First-principles data

rhombohedral BiGaTe3 (R3m, #160); LAK; calculated bandgap energy 0.00 eV